DFT results

Ni4PtRuSi6 [I-42m] / PET-OMat-S (machine-learned potential) (remark: doubtful: the cell and its end members may not have kept one structure) / ΔH_mix relative to PtNi2Si3 (P-4m2) and RuNi2Si3 (P-4m2) -1.304 meV/atom